Computed values

HISS gives V_O near the a-HfO2/a-InGa3Zn2O8 interface (5.5 Å into the amorphous HfO2 from interface 2, at a site bonded to 4 Hf) (remark: one site in one model; one charge is only metastable; the same calculation in HSE06 missed its lab check) a +1/0 trap level above the valence band edge of amorphous InGa3Zn2O8 of 4.37 eV.
TASK predicts that V_O near the a-Al2O3/a-InGa3Zn2O8 interface (0.4 Å into the amorphous Al2O3 from interface 2, at a site bonded to 2 Al + 1 Ga + 1 In) (remark: one site in one model; one charge is only metastable; a nearby site is lower; a lower state of another sort isn't counted; includes a wider rearrangement of the stack; not converged with the cell's size; a lower structure may be missing; the same calculation in HSE06 missed its lab check) has a +2/0 trap level above the valence band edge of amorphous InGa3Zn2O8 of 2.90 eV.